| compound | space group | system | functional | remark | result |
|---|---|---|---|---|---|
| intact Si–O bond close to the interface between amorphous SiO₂ and the amorphous InGaZnO₄ beneath it (model 2) | - | 0.8 Å into the amorphous SiO2 from interface 2, total charge 0, reaction: Si-O + H2 → Si-H + H-O | r²SCAN+rVV10 | one path at one site in one model; not checked against measurements | reaction energy 1.49 eV |
| N2 adsorbed on bare AlN(10-10) | - | coverage 1.08 per nm², intact | r²SCAN+rVV10 | - | shortest bond from adsorbate N to surface Al 2.13 angstrom; largest change in d(N–N) from the free to the adsorbed molecule 0.001 angstrom |
| extra Lu atom adsorbed on the terminating Lu/Si layer of CrB-type LuSi(001) | - | ideal bulk-truncated surface | r²SCAN | this method missed its lab check on pure metals' adatoms; uses lower magnetic states in which it wasn't relaxed; this ideal face wouldn't be stable in equilibrium | migration barrier parallel to [100] 1.58 eV; activation energy Q for [100] diffusion, formation plus migration, at exact stoichiometry and 300 °C 3.22 eV; hopping barrier across [100] 1.61 eV; effective diffusion barrier across [100], formation energy plus migration barrier, stoichiometric crystal at 300 °C 3.25 eV |
| HfSiO4 | I41/amd | interstitial H next to interstitial H, charge 0 | r²SCAN | - | Si Bader charge averaged over 2 atoms located 2.8 Å from the center of the defect 3.18 e; O Bader charge (one atom, 3.0 Å from the defect center) -1.49 e; O Bader charge (one atom, 3.1 Å from the defect center) -1.49 e |